Computed values

Formula	Space group	System	Method	Remark	Surface formation energy [J m-2]
rhombohedral Fe8Si (iron silicide)	R-3	(10-10)-oriented surface	r²SCAN	-	2.42
CaHgPoTe	Pmmm	(100) surface	r²SCAN+rVV10	-	0.38
tetragonal TlAgHg2Te4 (thallium silver mercury telluride)	I-42m	(0 0 1)-oriented surface	r²SCAN+rVV10	-	0.23
orthorhombic ordered TiGe0.5Si1.5	C222_1	(1 0 1)-oriented surface	r²SCAN	-	1.75
orthorhombic MnRhB (manganese rhodium boride)	Pnma	(1 0 0)-oriented surface	r²SCAN	-	2.02
orthorhombic RuReO4 (ruthenium rhenium oxide)	Pnc2	(0 1 0)-oriented surface	r²SCAN	-	1.81
CsIO3	P21/m	(001) surface	r²SCAN	-	0.09
monoclinic Tl2In2Se3 (thallium indium selenide)	P2_1/c	(0 1 1)-oriented surface	r²SCAN+rVV10	-	0.50
cubic SrCu2Ni2F12 (strontium copper nickel fluoride)	Pn-3	(3 1 0)-oriented surface	r²SCAN+U	-	0.85
cubic Sc3ZrIr4BiSb3	P-43m	(1 1 1)-oriented surface	r²SCAN	-	1.32
tetragonal YCoC (yttrium cobalt carbide)	P4_2/mmc	(0 0 1)-oriented surface	GGA-PBEsol	-	1.90
tetragonal Nb2Mn intermetallic	P4_2/mnm	(0 0 1)-oriented surface	r²SCAN	-	2.40
tetragonal La6CoIn2 intermetallic	I4/mmm	(3 1 -1)-oriented surface, spin-paired calculation	r²SCAN	perhaps lowered by a distortion	0.73
monoclinic Ca2NbMoO6 (calcium niobium molybdenum oxide)	P2_1/c	(1 1 0)-oriented surface	r²SCAN	-	1.42
tetragonal LiPd2Al intermetallic	I4/mmm	(1 0 0)-oriented surface	r²SCAN	-	1.39
orthorhombic Zr4PtGa3 intermetallic	Amm2	(2 1 1)-oriented surface	r²SCAN	-	1.62
triclinic Co3NiAlSi3 (cobalt nickel aluminum silicide)	P1	(1 -1 0)-oriented surface, spin-paired calculation	r²SCAN	-	2.33
tetragonal Fe5Si3 (iron silicide)	P4/mmm	(1 1 1)-oriented surface	r²SCAN	-	1.80
chalcopyrite CdSnSb2	-	(3 1 2)-oriented surface	r²SCAN+rVV10	-	0.61
C5H4	P21/m	(10-2) surface	r²SCAN+rVV10	-	0.17
Pt2MnAl	I4/mmm	(100) surface	r²SCAN	-	1.29
tetragonal Tl9BiTe6 (thallium bismuth telluride)	I4/m	(3 0 1)-oriented surface	r²SCAN+rVV10	-	0.38
hexagonal ordered Hf0.125Ti0.875	P-6m2	(30-31)-oriented surface	r²SCAN	-	2.14
orthorhombic Th2Se3 (thorium selenide)	Pnma	(1 0 0)-oriented surface	r²SCAN	-	0.78